Computed values

RPBE predicts that the (112) surface plane of D022 Pt3V (slab: large) has an adsorption energy of C by RPBE of 2.38 eV.